1. Ca2Ge2Ni(20-1) [C2/m]: the study of adsorption in HSE06 (starting from r2SCAN's structures) adsorption energy of H by HSE06 -0.471 eV, adsorption energy of CO by HSE06 -1.23 eV, adsorption energy of H less that of CO by HSE06 0.76 eV
2. Pt2SSe(112) [P-4m2]: RPBE (remark: on (112), C next to Pt, O to Se) barrier to splitting gaseous CO2 in RPBE 2.099 eV, transition-state energy for splitting CO2 in RPBE 2.10 eV, energy of CO2's fragments side by side in RPBE 1.69 eV